First-principles data

Task: estimate the DFT-r2SCAN result for vacancy-assisted scandium migration in dititanium nitride (Ti$_{2}$N) (P4$_{2}$/mnm, tetragonal) (substituting for Ti, as a complex with a vacant Ti site).
Answer: magnetic moment of Sc in the lowest-energy state 0 μB, relaxation volume Ω$_{rel}$ of the lowest-energy state 1.5 Å^3 and nearest scandium-nitrogen separation in the lowest-energy state 2.11 Å